Computed values

Hf3C2N in I4/mmm, (110) surface, 6.9 Å film
functional: r2SCAN
work function Φ: 3.08 eV

SiZrO4 in I-4m2, Ta substituting for Zr, under -3.6% of biaxial strain in the (001) plane (on the ordered crystal's own axes), 1 in 5
functional: PBE0
calculated largest eigenvalue gap in the neighborhood of the Fermi level: 3.680 eV
calculated HOMO-LUMO gap: 1.598 eV
net spin magnetic moment per cell: 1 μB
maximum atom-resolved spin moment: 0.668 μB
measured: undoped SiZrO4 (body-centred tetragonal, I41/amd): band gap = 6.5 eV (approximate)

Sb$_{4}$AsTe$_{4}$Br, V$_\text{Te}^{0}$ (site 1 of 4) in a sheet, 20-atom supercell
functional: PBEsol
remark: doubtful
ionization energy: 5.35 eV

In$_{2}$TeSe in Cm, two-dimensional (2D) nanosheet, 2-layer stack
functional: optB88-vdW
calculated direct gap E$_{g}$,dir: 0.949 eV

Si$_{7}$C in P$\bar{4}$3m, V$_\text{Si}^{0}$ (next to 4 Si), 32-atom supercell
functional: PBE
average displacement of first-nearest-neighbor atoms away from the defect site: -0.292 Å
largest host-atom relaxation distance: 0.462 Å

LiSiNO in Pca21, (100) surface, 5.2 Å film
functional: rev-vdW-DF2
ionization energy: 6.05 eV

Co$_{3}$Ag in Pmmn
functional: PET-OMat-S (machine-learned potential)
bulk modulus K: 147 GPa

TaSnS$_{2}$Se$_{2}$ in Pm
functional: optB88-vdW
electronic density of states near the Fermi level (within about 0.4 eV): 0.328 states/eV per atom

ordered Cd₀.₅Mg₀.₅Cl₂ in No. 12, freestanding sheet, thickness 1 layer
functional: PBE0
calculated direct gap E$_{g}$,dir: 6.429 eV

In3Al2P5 in R3m, (11-20) surface, 8.2 Å film
functional: AM05
ionization energy: 5.34 eV

InGaPSb in R3m
functional: PBE+D3(BJ)
electronic density of states near the Fermi level (within about 0.2 eV): 0.152 states/eV per atom
mean Fermi velocity ⟨v$_{F}$⟩: 3.638 10⁵ m/s

L12 LiAu$_{3}$
functional: SevenNet-l3i5 (machine-learned potential)
formation energy: -0.36 eV/atom